Calculated properties

crystal	space group	case	functional	remark	result
ScH3	No. 225	valence-band holes	r2SCAN + spin-orbit coupling	The undoped crystal's own electrons and holes change the coefficient by 10 μV/K or more up to 10²¹ per cm³ at 300 K, up to 10²¹ at 600 K and up to 10²¹ at 900 K, and the second set's often at heavier doping and lower temperature too. Those values, of which some even have their sign reversed, hang on the overlap, and on giving electrons and holes the same relaxation time. r2SCAN can close a real gap. HSE06 gives these bands no gap	maximum PF/τ at 600 K 0.14 ×10¹⁰ W/(m K² s); maximum PF/τ at 900 K 0.82 ×10¹⁰ W/(m K² s)
high-pressure orthorhombic FeP4	-	mobile electrons	r2SCAN + spin-orbit coupling	The undoped crystal's own electrons and holes change the coefficient by 10 μV/K or more up to 10¹⁸ per cm³ at 900 K, and the second set's often at heavier doping and lower temperature too. Those values hang on the gap, and on giving electrons and holes the same relaxation time. r2SCAN usually makes a gap too narrow. HSE06 gives these bands a gap of 1.81 eV	(PF/τ)_max (300 K, abs(S) ≥ 100 μV/K) 24 ×10¹⁰ W/(m K² s)
LaPdScSe3	P21/m	holes	r2SCAN + spin-orbit coupling	The undoped crystal's own electrons and holes change the coefficient by 10 μV/K or more up to 10²⁰ per cm³ at 300 K, up to 10²⁰ at 600 K and up to 10²⁰ at 900 K, and the second set's often at heavier doping and lower temperature too. Those values, of which some even have their sign reversed, hang on the overlap, and on giving electrons and holes the same relaxation time. r2SCAN can close a real gap. HSE06 gives these bands a gap of 0.21 eV	maximum PF/τ at room temperature 3.1 ×10¹⁰ W/(m K² s); maximum PF/τ at 600 K 4.5 ×10¹⁰ W/(m K² s); maximum PF/τ at 900 K 4.7 ×10¹⁰ W/(m K² s)
SrLaAuO3	No. 63	valence-band holes	r2SCAN + spin-orbit coupling	-	maximum PF/τ at room temperature 11 ×10¹⁰ W/(m K² s); maximum PF/τ at 600 K 17 ×10¹⁰ W/(m K² s); maximum PF/τ at 900 K 18 ×10¹⁰ W/(m K² s)
YAlTiO5	Pbam	holes	r2SCAN + spin-orbit coupling	The holes are so heavy that they may hop rather than move in bands, which the calculation assumes	maximum PF/τ at room temperature 8.9 ×10¹⁰ W/(m K² s); maximum PF/τ at 600 K 10 ×10¹⁰ W/(m K² s); maximum PF/τ at 900 K 12 ×10¹⁰ W/(m K² s)
NaY(BH4)4	Cmcm	electrons	HSE06 + spin-orbit coupling	-	maximum PF/τ at room temperature 6.1 ×10¹⁰ W/(m K² s); maximum PF/τ at 600 K 15 ×10¹⁰ W/(m K² s); maximum PF/τ at 900 K 23 ×10¹⁰ W/(m K² s)
BaAu2Se2	No. 141	mobile electrons	HSE06 + spin-orbit coupling	-	maximum PF/τ at room temperature 6.2 ×10¹⁰ W/(m K² s); maximum PF/τ at 600 K 17 ×10¹⁰ W/(m K² s); maximum PF/τ at 900 K 32 ×10¹⁰ W/(m K² s)
Ag2HgSiTe3Se	No. 8	mobile electrons	r2SCAN + spin-orbit coupling	The undoped crystal's own electrons and holes change the coefficient by 10 μV/K or more up to 10¹⁸ per cm³ at 600 K and up to 10¹⁹ at 900 K, and the second set's often at heavier doping and lower temperature too. Those values hang on the gap, and on giving electrons and holes the same relaxation time. r2SCAN usually makes a gap too narrow. HSE06 gives these bands a gap of 0.83 eV	(PF/τ)_max (300 K, abs(S) ≥ 100 μV/K) 6.1 ×10¹⁰ W/(m K² s)